Computed values

| formula | functional | remark | work function [eV] |
|---|---|---|---|
| Cu(100) with Ga in a quarter of its top layer | PBEsol | the added element's arrangement is assumed | 4.63 |